Simulation summary

With scalar-relativistic MP2, we obtain for an isolated pair of neutral Ag and Cd atoms (lowest electronic state found, relative to the separate atoms) (remark: not checked against measurements) an interaction energy (0.9 Å apart) of 394.2 eV, an interaction energy (1 Å apart) of 254.7 eV, an interaction energy (1.1 Å apart) of 166.6 eV, an interaction energy (1.2 Å apart) of 110.7 eV, an interaction energy (1.4 Å apart) of 47.21 eV and an interaction energy (1.5 Å apart) of 30.25 eV.